r2SCAN+D3(BJ) predicts that In2Ga2S3Se (Cm) has a distance from gallium to the closest atom in its first coordination shell of 2.305 Å and a longest Ga bond length in the first coordination shell of 2.620 Å.